DFT results

Q: What does rev-vdW-DF2//r2SCAN+rVV10 give for O3 adsorbed on α-cristobalite SiO2(101) with 4.9 NH2 per nm² (coverage 0.61 per nm², reacted: split into NOH2 (with NH2 from the surface, unbound) and O2 (on Si), 1 O-O bond opened) (remark: not checked against measurements; the surface is metastable, as it has a lower form; other products may be lower)?
A: The reactive adsorption energy E_ads vs. gas-phase adsorbate (more negative = stronger binding) is -1.19 eV.

Q: What does rev-vdW-DF2//r2SCAN+rVV10 give for WF6/4H-SiC(11-20) (bare) (coverage 0.93 per nm², reacted: split into WF4 (on C and Si) and 2 × F (on Si), 2 W-F bonds opened) (remark: the same calculation in r2SCAN+rVV10 missed its lab check; other products may be lower)?
A: The reactive adsorption energy E_ads vs. gas-phase adsorbate (more negative = stronger binding) is -3.91 eV.

Q: What does r2SCAN+rVV10 give for Zr(NMe2)4 adsorbed on hydroxylated bixbyite In2O3(111), with 3.4 bridging OH per nm² (coverage 0.56 per nm², reacted: ZrC8H25N4 (with H from the surface, on In and O)) (remark: not checked against measurements; other products may be lower)?
A: The reactive adsorption energy E_ads vs. gas-phase adsorbate (more negative = stronger binding) is -2.89 eV.

Q: What does r2SCAN+rVV10 give for InMe3 adsorbed on InP(100)-(2×2), ending in P dimers with one H each (coverage 0.72 per nm², reacted: split into InC2H6 (on P) and CH3 (on P), 1 In-C bond opened) (remark: not checked against measurements; other products may be lower)?
A: The reactive adsorption energy E_ads vs. gas-phase adsorbate (more negative = stronger binding) is -2.26 eV.

Q: What does r2SCAN+rVV10 give for RuO4 adsorbed on H-terminated Si(110), with one H on each top Si atom (coverage 0.80 per nm², reacted: split into RuO3H (with H from the surface, on Si) and O (on Si), 1 Ru-O bond opened) (remark: not checked against measurements; other products may be lower)?
A: The reactive adsorption energy E_ads vs. gas-phase adsorbate (more negative = stronger binding) is -5.85 eV.

Task: estimate the ωB97M-V//r2SCAN+rVV10 result for Ti(NMe2)4 adsorbed on bare β-Si3N4(0001) (coverage 0.67 per nm², reacted: split into TiC6H18N3 (on N and Si) and C2H6N (on Si), 1 Ti-N bond opened) (remark: not checked against measurements; the surface is metastable, as it has a lower form; other products may be lower).
Answer: reactive adsorption energy E_ads vs. gas-phase adsorbate (more negative = stronger binding) -7.36 eV

Task: estimate the r2SCAN+rVV10 result for tetrakis(dimethylamino)tin on bare aluminum (111) (coverage 0.91 per nm², reacted: split into SnC6H18N3 (on Al) and C2H6N (on Al), 1 Sn-N bond opened) (remark: this method missed its lab check; other products may be lower).
Answer: reactive adsorption energy E_ads vs. gas-phase adsorbate (more negative = stronger binding) -3.31 eV

Task: estimate the rev-vdW-DF2 result for CF2 on Co(0001)-(1×1)-H with H in fcc hollow sites (coverage 1.19 per nm², reacted: CHF2 (with H from the surface, on Co)) (remark: not checked against measurements; other products may be lower).
Answer: reactive adsorption energy E_ads vs. gas-phase adsorbate (more negative = stronger binding) -1.60 eV